Simulation summary

Within ωB97M-V/SMD//B3LYP-D4, the aqueous cleavage of the Al-N bond of AlCl2(H2O)-NH2 (a cluster model of AlN) by HBr (3 further explicit waters, etchant at 1 mol/L, its parts already together, a path on which the metal first binds the new group) (remark: this method missed its lab check; the change with temperature is unreliable; the metal has fewer neighbors than in many solids, so may react far more easily than its film; the metal may hold too few waters; ωB97M-V's barriers on metals are below measured ones) is found to have a Gibbs energy barrier at 80 °C (largest rise from the reactants or any minimum reached first) of 92.6 kJ/mol and a log10 of the Eyring rate per bond in s⁻¹ (80 °C, 1 mol/L of preassociated etchant) of -0.8.

the Si-Si bond oxidation of SiF₃-Si(GeH₃)₃ (SiGe cluster model) by HO₂⁻ in aqueous solution (3 further explicit waters, etchant at 1 mol/L, multistep oxidation) was studied in ωB97M-V/SMD//B3LYP-D4 (remark: this method missed its lab check; the change with temperature is unreliable; another path, with a much lower barrier, may be taken instead), where its Gibbs energy barrier at 80 °C (largest rise from the reactants or any minimum reached first) equals 38.7 kJ/mol and its log10 of the Eyring rate per bond in s⁻¹ (80 °C, 1 mol/L of etchant) equals 7.1.

Within ωB97M-V/SMD//B3LYP-D4, aqueous-phase scission of the aluminum–nitrogen bond in Al(NH₂)₂(NH₃)-NHAl(NH₂)₂(NH₃) (a molecular model for AlN) by the OH⁻ ion (3 further explicit waters, etchant at 1 mol/L, hydrolysis) (remark: this method missed its lab check; the change with temperature is unreliable; a structure keeps a stray imaginary mode; the metal has fewer neighbors than in many solids, so may react far more easily than its film; the metal may hold too few waters; ωB97M-V's barriers on metals are below measured ones; forms with a further bridge, which can be much lower, were left out) is found to have a Gibbs energy barrier at 80 °C (largest rise from the reactants or any minimum reached first) of 36.8 kJ/mol and a log10 of the Eyring rate per bond in s⁻¹ (80 °C, 1 mol/L of etchant) of 7.4.

the hydrolysis of the Si-Si bond in SiF₃-Si(OH)₃ (a cluster model of silicon) in aqueous solution (3 further explicit waters, in pure water, associative path) was studied in ωB97M-V/SMD//B3LYP-D4 (remark: this method missed its lab check; the change with temperature is unreliable), where its Gibbs energy barrier at 80 °C (largest rise from the reactants or any minimum reached first) equals 98.1 kJ/mol, its log10 of the Eyring rate per bond in s⁻¹ (80 °C, in pure water) equals -1.6, its Gibbs energy barrier at 160 °C (largest rise from the reactants or any minimum reached first) equals 113.1 kJ/mol and its log10 of the Eyring rate per bond in s⁻¹ (160 °C, in pure water) equals -0.7.

Within ωB97M-V/SMD//B3LYP-D4, hydrolysis of the Si–O bond in the SiO₂ cluster model Si(OSiH₃)F₂-OSiH₃ by H2O in aqueous solution (2 further explicit waters, in pure water, associative path) (remark: this method missed its lab check; the change with temperature is unreliable) is found to have a Gibbs energy barrier at 80 °C (largest rise from the reactants or any minimum reached first) of 70.4 kJ/mol, a log10 of the Eyring rate per bond in s⁻¹ (80 °C, in pure water) of 2.4, a Gibbs energy barrier at 160 °C (largest rise from the reactants or any minimum reached first) of 86.9 kJ/mol and a log10 of the Eyring rate per bond in s⁻¹ (160 °C, in pure water) of 2.5.